* adatom of O on free-standing monolayer WSe2 (2H) under 2% biaxial compression: rev-vdW-DF2 (remark: the same atoms are lower as another defect; not checked against measurements) E_f(q = 0), O2 gas reference 0.41 eV